Task: estimate the r²SCAN result for MoSiC2 (space group P-4m2).
Answer: D(E) averaged from about 0.4 eV below to about 0.4 eV above EF 0.647 states/eV per atom

Task: estimate the r2SCAN+SOC result for orthorhombic AuBi(0 0 1) surface (space group No. 70) (film 11.6 angstroms in thickness).
Answer: E_vac − EF 4.5 eV